Computed values

Q: What does r2SCAN meta-GGA give for an O atom (bonded to 1 In and 2 Zn; to 1 In, 1 Ga and 2 Zn without the defect; 2.93 Å from the defect) at interstitial H (charge -1; as H on metal; nearest metals Ga at 1.5 Å, Zn at 2.7 Å, Ga at 2.8 Å, Ga at 3.0 Å and In at 3.0 Å) in amorphous InGaZnO4 of low density (5.24 g/cm³) (remark: not checked against measurements; a learned potential made the glass; usually not the lowest form at this charge; without the cell's charged background, about 0.2 eV higher per unit of positive charge; with the core hole its sign may differ)?
A: The initial-state O 1s binding-energy shift (relative to its element's mean in the defect-free film) is -0.36 eV and the initial-state O 1s binding-energy shift (relative to the same atom without the defect) is -0.09 eV.